Calculated properties

| Formula | Symmetry | Theory | Closest atom–atom distance [angstrom] |
|---|---|---|---|
| WMo2AlN4 | Cm | GGA-PBE | 1.857 |